DFT results

| Crystal | Case | Functional | Shortest bond from adsorbate N to surface Zr [Å] |
|---|---|---|---|
| pyridine adsorbed on hydroxylated monoclinic ZrO2(001), with 7.5 bridging OH per nm² | molecular adsorption, coverage 0.93 nm⁻² | r²SCAN+rVV10 | 2.46 |